Calculated properties

C6H4ClIO (P2_1/c)
functional: r2SCAN+SOC
energy separation of the spin-split valence bands: 0.00 meV
valence-band spin-splitting constant: 0.00 eV Å
spin splitting ΔCB: 0.00 meV
coefficient α of the linear-in-k spin splitting in the conduction band: 0.00 eV Å